First-principles data

1. Sc$_5$Ta$_3$N$_6$ [R-3m]: r²SCAN total magnetic moment per atom 0.00 Bohr magnetons per atom